First-principles data

We ran rev-vdW-DF2 on Al(Me-amd)I adsorbed on Al/Rh-terminated RhAl(110) (Me-amd: N,N'-dimethylacetamidinate) (remark: a pose with a barely broken bond is lower; some starts fell apart, so it may be short-lived) and found that its d(Al_ads–Rh_surf), shortest is 2.37 angstrom, its nearest-neighbor distance from adsorbate Al to surface Al is 3.09 angstrom, its d(I_ads–Rh_surf), shortest is 2.79 angstrom, its Al–N bond length in the adsorbate is 1.92 angstrom, its largest C-N bond length inside the adsorbate is 1.45 angstrom and its Al–C bond length in the adsorbate is 2.34 angstrom.